According to PET-OMat-S (machine-learned potential), Zr2MnIn (space group P4/mmm) has an elastic constant C44 of 23.46 GPa, a Poisson's ratio (Hill average) of 0.351, a longitudinal speed of sound in a polycrystal of 4.468 km/s, a transverse speed of sound in a polycrystal of 2.141 km/s and an elastic Debye temperature of 266.9 K. At the PET-OMat-S (machine-learned potential) level, FeTlZn3O6 (space group R3m, no. 160) shows an elastic constant C44 of 40.32 GPa, a Poisson's ratio (Hill average) of 0.353, a longitudinal speed of sound in a polycrystal of 5.383 km/s, a transverse speed of sound in a polycrystal of 2.567 km/s and an elastic Debye temperature of 367.0 K. According to HSE12s, MgSc2Rh (space group P4/mmm) has an elastic constant C44 of 60.72 GPa, a Poisson's ratio (Hill average) of 0.310, a longitudinal speed of sound in a polycrystal of 5.119 km/s, a transverse speed of sound in a polycrystal of 2.688 km/s and an elastic Debye temperature of 330.6 K. According to DFT-PBEsol, ordered Mg0.25Hg0.75Se0.25Te0.75 (space group R3m, no. 160) has an elastic constant C44 of 11.73 GPa, a Poisson's ratio (Hill average) of 0.351, a longitudinal speed of sound in a polycrystal of 2.943 km/s, a transverse speed of sound in a polycrystal of 1.411 km/s and an elastic Debye temperature of 148.0 K. At the DFT (r2SCAN) level, CuScSe2 (space group R-3m, no. 166) shows an elastic constant C44 of 0.51 GPa. At the MACE-MPA-0 (machine-learned potential) level, Ru8Pd (space group I4/mmm, no. 139) shows an elastic constant C44 of 220.7 GPa, a Poisson's ratio (Hill average) of 0.240, a longitudinal speed of sound in a polycrystal of 6.556 km/s, a transverse speed of sound in a polycrystal of 3.837 km/s and an elastic Debye temperature of 523.4 K. At the PET-OMat-S (machine-learned potential) level, FeAcNaH6 (space group P3m1, no. 156) shows an elastic constant C44 of 14.62 GPa, a Poisson's ratio (Hill average) of 0.264, a longitudinal speed of sound in a polycrystal of 3.900 km/s, a transverse speed of sound in a polycrystal of 2.208 km/s and an elastic Debye temperature of 333.5 K. According to MACE-MPA-0 (machine-learned potential), Al4Ir2Fe (space group I4/mmm, no. 139) has an elastic constant C44 of 100.9 GPa, a Poisson's ratio (Hill average) of 0.279, a longitudinal speed of sound in a polycrystal of 5.800 km/s, a transverse speed of sound in a polycrystal of 3.211 km/s and an elastic Debye temperature of 435.9 K. According to DFT (LDA), TaAgO3 (space group Pm-3m, no. 221) (on the lattice of KTaO3) has an elastic constant C44 of 55.89 GPa, a Poisson's ratio (Hill average) of 0.316, a longitudinal speed of sound in a polycrystal of 6.058 km/s, a transverse speed of sound in a polycrystal of 3.145 km/s and an elastic Debye temperature of 452.3 K. According to MACE-MPA-0+D3(BJ) (machine-learned potential), Cu2Cs3I (space group P4/mmm, no. 123) (on the lattice of Cs3Au2I) has an elastic constant C44 of 5.27 GPa, a Poisson's ratio (Hill average) of 0.267, a longitudinal speed of sound in a polycrystal of 2.045 km/s, a transverse speed of sound in a polycrystal of 1.154 km/s and an elastic Debye temperature of 111.3 K. At the PET-OMAD-S (machine-learned potential) level, IrRh6Cd (space group P4/mmm) shows an elastic constant C44 of 142.3 GPa, a Poisson's ratio (Hill average) of 0.281, a longitudinal speed of sound in a polycrystal of 5.641 km/s, a transverse speed of sound in a polycrystal of 3.112 km/s and an elastic Debye temperature of 427.2 K. According to Stillinger-Weber (force field), ordered Cd0.6Zn0.4Se0.8Te0.2 (space group R3m, no. 160) has an elastic constant C44 of 24.52 GPa, a Poisson's ratio (Hill average) of 0.293, a longitudinal speed of sound in a polycrystal of 4.099 km/s, a transverse speed of sound in a polycrystal of 2.220 km/s and an elastic Debye temperature of 246.9 K. According to DFT-PBEsol, MoV2SrO8 (space group C2/m, no. 12) (remark: doubtful: it relaxed to a cell whose proportions differ from the given one's by over 8%) has an elastic constant C44 of 24.44 GPa, a largest spin moment on one atom of 1.029 μB, a Poisson's ratio (Hill average) of 0.340, a longitudinal speed of sound in a polycrystal of 5.274 km/s, a transverse speed of sound in a polycrystal of 2.596 km/s and an elastic Debye temperature of 353.8 K. At the MACE-MPA-0 (machine-learned potential) level, BiSc2S (space group R-3m, no. 166) shows an elastic constant C44 of 55.44 GPa, a Poisson's ratio (Hill average) of 0.293, a longitudinal speed of sound in a polycrystal of 4.461 km/s, a transverse speed of sound in a polycrystal of 2.415 km/s and an elastic Debye temperature of 286.7 K. According to rigid-ion Morse (force field), MgAl2ZrO6 (space group P-3m1) has an elastic constant C44 of 103.5 GPa, a Poisson's ratio (Hill average) of 0.344, a longitudinal speed of sound in a polycrystal of 8.224 km/s, a transverse speed of sound in a polycrystal of 4.006 km/s and an elastic Debye temperature of 609.5 K. According to SevenNet-l3i5 (machine-learned potential), Co8Ru4W2NbTi (space group I4mm, no. 107) has an elastic constant C44 of 100.2 GPa, a Poisson's ratio (Hill average) of 0.389, a longitudinal speed of sound in a polycrystal of 5.214 km/s, a transverse speed of sound in a polycrystal of 2.222 km/s and an elastic Debye temperature of 319.7 K. At the PET-MAD-S 1.6 (machine-learned potential) level, AlGa5N3P3 (space group P3m1, no. 156) shows an elastic constant C44 of 56.00 GPa, a Poisson's ratio (Hill average) of 0.268, a Vickers hardness (empirical estimate) of 9.743 GPa, a longitudinal speed of sound in a polycrystal of 6.663 km/s, a transverse speed of sound in a polycrystal of 3.750 km/s and an elastic Debye temperature of 499.3 K. At the DFT-PBEsol level, InAgLi2 (space group F-43m, no. 216) shows an elastic constant C44 of 41.33 GPa and a Poisson's ratio (Hill average) of 0.315. According to PET-OMat-S (machine-learned potential), NiRuWSi3 (space group R3m, no. 160) has an elastic constant C44 of 65.91 GPa, a Poisson's ratio (Hill average) of 0.384, a longitudinal speed of sound in a polycrystal of 5.307 km/s, a transverse speed of sound in a polycrystal of 2.301 km/s and an elastic Debye temperature of 314.6 K. According to HSEsol, Ni2CoSi (space group F-43m) has an elastic constant C44 of 131.1 GPa and a Poisson's ratio (Hill average) of 0.388. According to MACE-MPA-0 (machine-learned potential), PtCo4V2GeSi4 (space group I4mm, no. 107) has an elastic constant C44 of 96.60 GPa, a Poisson's ratio (Hill average) of 0.350, a longitudinal speed of sound in a polycrystal of 6.091 km/s, a transverse speed of sound in a polycrystal of 2.926 km/s and an elastic Debye temperature of 430.3 K. According to DFT-PBEsol, SnIn2ZnAs4 (space group I-42m, no. 121) has an elastic constant C44 of 38.29 GPa, a Poisson's ratio (Hill average) of 0.289, a longitudinal speed of sound in a polycrystal of 4.169 km/s, a transverse speed of sound in a polycrystal of 2.272 km/s and an elastic Debye temperature of 252.6 K. According to SevenNet-l3i5 (machine-learned potential), Zr6PtSe2 (space group P-62m) has an elastic constant C44 of 52.63 GPa, a Poisson's ratio (Hill average) of 0.359, a longitudinal speed of sound in a polycrystal of 4.591 km/s, a transverse speed of sound in a polycrystal of 2.150 km/s and an elastic Debye temperature of 263.9 K. At the PET-OMat-S (machine-learned potential) level, CoW2Ta2 (space group I4/mmm, no. 139) (remark: not the ground state) shows an elastic constant C44 of 73.74 GPa, a Poisson's ratio (Hill average) of 0.351, a longitudinal speed of sound in a polycrystal of 4.534 km/s, a transverse speed of sound in a polycrystal of 2.175 km/s and an elastic Debye temperature of 289.3 K.